First-principles data

r2SCAN+rVV10 predicts that an N atom (bonded to 2 C and Hf, and to W of the surface) of intact adsorbed HfCp(NMe2)3 on bare W(110) (coverage 0.88 per nm²) (remark: partly dissociated, with a bond stretched by over 18%) has a N-C bond distance of 1.47 Å, a N-Hf bond distance of 2.26 Å, a r(N_ads–W_surf) of 2.21 Å and a z coordinate relative to the highest non-hydrogen atom of the slab without adsorbate of 2.4 Å.